[LDA] rock-salt TiN (Fm-3m), neutral Ti vacancy, 32-atom cell, Ti-rich (remark: doubtful: it includes the strain energy of another functional's geometry): defect formation enthalpy ΔH_f = 4.47 eV
[MACE-MPA-0 (machine-learned potential)] Cd2Mg2SeTe3 (Pmmm), neutral antisite selenium on the tellurium sublattice (SeTe) (next to 2 Cd and 4 Mg), 32 atoms per supercell, pure elements as reference: defect formation enthalpy ΔH_f = -0.48 eV
[r²SCAN] Li2CSe3 (P6_3/mcm), neutral selenium interstitial (Se_i), 36 atoms per supercell, pure elements as reference (remark: doubtful: it includes the strain energy of another functional's geometry): defect formation enthalpy ΔH_f = 0.99 eV
[PET-OMAD-S (machine-learned potential)] ZrTa2HfSi4 (Pmm2), neutral hafnium monovacancy (VHf), 32 atoms per supercell, pure elements as reference: defect formation enthalpy ΔH_f = 2.46 eV
[LDA] δ-MoN (P63mc), neutral H interstitial, 32-atom cell, N-rich (remark: doubtful: it includes the strain energy of another functional's geometry): defect formation enthalpy ΔH_f = 1.57 eV
[GGA-PBEsol] Zn6SeTe5 (P3m1), neutral Te vacancy (site 4 of 5), 36-atom cell, from the pure elements: defect formation enthalpy ΔH_f = 3.10 eV
[GGA-PBEsol] AlGaIn2P4 (Cm), neutral antisite phosphorus on the gallium sublattice (PGa) (site 1 of 2), 32 atoms per supercell, pure elements as reference (remark: doubtful): defect formation enthalpy ΔH_f = 2.36 eV
[SevenNet-0+D3(BJ) (machine-learned potential)] In2Ga2S3Se (P3m1), neutral In vacancy (next to 1 Ga and 3 Se), 32-atom cell, from the pure elements: defect formation enthalpy ΔH_f = 2.40 eV
[GGA-PBE] Pd5PtSi3 (Amm2), neutral antisite silicon on the platinum sublattice (SiPt), 36 atoms per supercell, pure elements as reference: defect formation enthalpy ΔH_f = 2.06 eV
[PBE+D3(BJ)] Hf3ZrSe8 (P-3m1), neutral Se vacancy (site 2 of 4), 36-atom cell, from the pure elements: defect formation enthalpy ΔH_f = 3.63 eV
[GGA-PBEsol] Al2Ni (I4/mmm), neutral carbon interstitial (C_i), supercell size: 27 atoms, chemical potential limit: Ni-rich: defect formation enthalpy ΔH_f = 3.43 eV
[revPBE] AlGa2As3 (Cm), neutral lithium interstitial (Li_i), referenced to the elemental phases, 30 atoms per supercell, biaxial ε_∥ = -1% in (001) (remark: doubtful: it includes the strain energy of another functional's geometry): defect formation enthalpy ΔH_f = 0.67 eV